HfTe4 [P4/mcc, No. 124], temperature: 800
functional: hybrid DFT (HSE06)
share of the heat-carrying phonons' scattering that is by four-phonon collisions at 800 K by the Boltzmann equation in HSE06: 7.0 %
free path beyond which half of the heat is carried at 800 K by the Boltzmann equation in HSE06: 17.6 nm